We ran transition-state theory on rev-vdW-DF2//r2SCAN+rVV10 on tricarbonyl(trimethylenemethane)ruthenium adsorbed on a full inhibitor layer of butylphosphonic acid (bound by BuPO3H2 + OH* → PC4H10O3* + H2O; 0.7 per nm²) on methylated amorphous SiO2 with 2.8 Si-CH3/nm² and 1.4 OH/nm² (model of SiOCH) (1.45 nm² of surface per supercell) (remark: not checked against measurements; one patch of a glass that a learned potential made; the slab may have a lower form; with estimated vibrations) and found that its log10 of the rate coefficient for molecular desorption in s⁻¹ at 150 °C is 12.8.
We ran transition-state theory on rev-vdW-DF2//r2SCAN+rVV10 on tetrakis(ethylmethylamido)hafnium adsorbed on a full inhibitor layer of 3-hexyne (bound by hexyne → C6H9* + ½ H2; 3.4 per nm²), less one molecule per cell, on bare tungsten(110) (1.48 nm² of surface per supercell) (remark: not checked against measurements; with estimated vibrations) and found that its log10 of the rate coefficient for molecular desorption in s⁻¹ at 150 °C is 11.7.
When aniline adsorbed on Cl-passivated Si(100)-2×1 with each dimer atom bonded to one Cl (1.18 nm² of surface per supercell) is calculated with transition-state theory on HSE06-D3(BJ)//r2SCAN+rVV10 (remark: not checked against measurements), the log10 of the rate coefficient for molecular desorption in s⁻¹ at 150 °C is 12.6.
When tetrakis(dimethylamido)hafnium adsorbed on a full inhibitor layer of benzenethiol (bound by PhSH + OH* → C6H5S* + H2O; 4.2 per nm²) on amorphous HfO2 surface with an OH density of 6.7 nm⁻² (1.19 nm² of surface per supercell) is calculated with transition-state theory on rev-vdW-DF2//r2SCAN+rVV10 (remark: not checked against measurements; one patch of a glass that a learned potential made; with estimated vibrations), the log10 of the rate coefficient for molecular desorption in s⁻¹ at 150 °C is 12.2.
When tricarbonyl(1,3-cyclohexadiene)ruthenium adsorbed on a full inhibitor layer of ethanol (bound by EtOH → C2H5O* + ½ H2; 5.7 per nm²) on bare ruthenium(0001) (1.57 nm² of surface per supercell) is calculated with transition-state theory on optB88-vdW//r2SCAN+rVV10 (remark: not checked against measurements; it binds more strongly between the inhibitors; rates may be too high at low temperature; with estimated vibrations), the log10 of the rate coefficient for molecular desorption in s⁻¹ at 150 °C is 12.1.
When (benzene)(1,3-cyclohexadiene)ruthenium adsorbed on a full inhibitor layer of acetylacetone (enol) (bound by Hacac + NH2* → C5H7O2* + NH3; 3.4 per nm²) on non-crystalline Si3N4 with 4.3 surface NH2 and 4.3 surface NH per square nanometer (1.16 nm² of surface per supercell) is calculated with transition-state theory on HSE06-D3(BJ)//r2SCAN+rVV10 (remark: not checked against measurements; one patch of a glass that a learned potential made; the slab has a lower form; with estimated vibrations), the log10 of the rate coefficient for molecular desorption in s⁻¹ at 150 °C is 11.6 and the log10 of the rate coefficient for molecular desorption in s⁻¹ at 250 °C is 12.8.
When dicarbonyl(methylcyclopentadienyl)(nitrosyl)molybdenum adsorbed on a full inhibitor layer of acetylacetone (enol) (bound by Hacac → C5H7O2* + ½ H2; 3.4 per nm²) on clean (100)-oriented TiN surface (1.78 nm² of surface per supercell) is calculated with transition-state theory on optB88-vdW//r2SCAN+rVV10 (remark: not checked against measurements; its electronic state is in doubt; with estimated vibrations), the log10 of the rate coefficient for molecular desorption in s⁻¹ at 150 °C is 11.2 and the log10 of the rate coefficient for molecular desorption in s⁻¹ at 250 °C is 12.5.
When bis(ethylcyclopentadienyl)ruthenium adsorbed on a full inhibitor layer of ethanol (bound by EtOH → C2H5O* + ½ H2; 4.7 per nm²) on bare Cu(111) (1.48 nm² cell) is calculated with transition-state theory on optB88-vdW//r2SCAN+rVV10 (remark: not checked against measurements; with estimated vibrations), the log10 of the rate coefficient for molecular desorption in s⁻¹ at 150 °C is 10.7, the log10 of the rate coefficient for molecular desorption in s⁻¹ at 250 °C is 12.1 and the log10 of the rate coefficient for molecular desorption in s⁻¹ at 350 °C is 13.1.